* Zr<sub>3</sub>NiCu<sub>2</sub>Al<sub>3</sub> in No. 189, (10-10) face, 16.9 Å thick film: EAM (force field) surface energy per unit area 1.85 J/m²
* ThAsS in No. 129, (1 0 1) face, 3.6 Å thick film: r2SCAN+D4 surface energy per unit area 1.07 J/m²
* Fe<sub>2</sub>Co<sub>2</sub>PtNi in No. 164, (10-10) face, 14.0 Å thick film: HSE06 (remark: doubtful: it includes the strain energy of another functional's geometry) surface energy per unit area 2.06 J/m²
* Pt7Pd2 in P-31m, (0001) surface, 20.3 Å film: HSE06 (remark: doubtful: it includes the strain energy of another functional's geometry) surface energy per unit area 1.53 J/m²
* Hf<sub>3</sub>Zn<sub>2</sub>In in No. 123, (1 0 1) face, 11.7 Å thick film: PET-OMat-S (machine-learned potential) surface energy per unit area 1.49 J/m²
* CsRbPdSe2 in Imm2, (100) surface, 7.6 Å film: r2SCAN surface energy per unit area 0.59 J/m²
* Ti5Te4 in I4/m, (110) surface, 7.1 Å film: MACE-MPA-0 (machine-learned potential) surface energy per unit area 0.45 J/m²
* TaNb<sub>2</sub>C<sub>3</sub> in No. 129, (1 0 0) face, 6.3 Å thick film: HSE06 (remark: doubtful: it includes the strain energy of another functional's geometry) surface energy per unit area 3.46 J/m²
* CuVO<sub>3</sub> in No. 8, (0 1 0) face, 11.0 Å thick film: PBEsol surface energy per unit area 0.88 J/m²
* WRh<sub>3</sub>Al<sub>2</sub> in No. 123, (1 1 0) face, 12.1 Å thick film: PET-OMat-S (machine-learned potential) surface energy per unit area 2.18 J/m²
* Ga<sub>3</sub>N<sub>2</sub>P in No. 156, (11-20) face, 10.2 Å thick film: r2SCAN surface energy per unit area 0.64 J/m²
* ScHfN2 in R-3m, (11-20) surface, 7.9 Å film: r2SCAN+SOC (remark: doubtful: it includes the strain energy of another functional's geometry) surface energy per unit area 3.08 J/m²